First-principles data

Within r²SCAN+U, K3V3O8 (P-3m1, No. 164) is found to have a mean K Bader volume of 18.2 Å^3, a mean V Bader volume of 7.6 Å^3 and a mean O Bader volume of 15.7 Å^3.
Within r²SCAN, Sr2CaZn4Ga3 (P-4m2) is found to have an average volume per atom of 23 A^3/atom.
Within r²SCAN+rVV10 shifted to the HSE06 gap, RbP7 (Pbcm, No. 57) is found to have a long-wavelength refractive index of 2.66, an optical dielectric constant of 7.06, an optical constant n at 589 nm of 2.91, a zero-frequency electronic birefringence Δn(0) of 0.183, a birefringence at 589 nm of 0.302 and a direct-transition absorption onset at α = 1 × 10⁴ cm⁻¹ of 2.57 eV.
Within r²SCAN+rVV10, C5H5NO2 (P2_12_12_1, No. 19) is found to have an a-axis electron effective mass of 1.9 m₀, an electron effective mass m_e* along the c direction of 25 m₀ and an electron effective mass along b of 26 m₀.
CsTlCuCl4 (P2_1/m, No. 11) was studied in r²SCAN+rVV10, where its E_form equals -1.4 eV per atom.
KHoBeF6 (P2_1/m, No. 11) was studied in r²SCAN, where its electron effective mass along b equals 0.63 m₀, its effective electron mass at 30° to the ab-plane normal equals 0.63 m₀ and its electron effective mass at 30° from the a axis equals 0.72 m₀.
Within r²SCAN+rVV10, Tl2PaBr4F2 (C2/m, No. 12) is found to have an average volume per atom of 29 A^3/atom.
FrV5Te8 (C2/m) was studied in r²SCAN+rVV10, where its E_form equals -0.7 eV per atom.